Simulation summary

crystal, space group, case, functional, remark, result
Zr4NbGa3, I4/mcm, -, PBEsol, -, bulk modulus 129 GPa
ScSb₅Se₃Te₆, "P1, no. 1", "neutral Te vacancy (site 1 of 6), 30-site supercell", HISS+SOC, -, theoretical widest gap near the Fermi level 0.873 eV; theoretical gap between filled and empty levels 0.873 eV
barium oxide (BaO), "P6₃/mmc, no. 194", "(10-10) slab, film thickness 11.7 Å", HSE06, -, surface energy 0.46 J/m2
MoIn₂SbO₈, "Cmmm, no. 65", "neutral O vacancy (next to 2 In and 1 Sb), 24-site supercell", r2SCAN+D3(BJ), not the ground state, theoretical widest gap near the Fermi level 0.544 eV; theoretical gap between filled and empty levels 0.324 eV